{"compound": "monoclinic BaSi2O5", "space_group": "C2/m, no. 12", "method": "SevenNet-0+D3(BJ) (machine-learned potential)", "wavenumber of the lowest-lying optical phonon at the Brillouin zone centre (negative if imaginary) [cm⁻¹]": 57.94}
{"compound": "trigonal AlB3N2P2", "space_group": "P3m1, no. 156", "method": "SevenNet-0 (machine-learned potential)", "remark": "without LO-TO splitting", "top zone-centre optical mode [cm⁻¹]": 871}
{"compound": "trigonal MgZn3O4", "space_group": "P3m1, no. 156", "system": "-2% uniaxial deformation along [0001]", "method": "DFT (PBEsol)", "average Poisson strain [%]": 0.659}
{"compound": "orthorhombic BiPb2TaO6", "space_group": "Pmm2, no. 25", "method": "DFT (PBE)", "remark": "doubtful", "harmonic average of the effective mass of holes over crystal directions [m₀]": 1.387}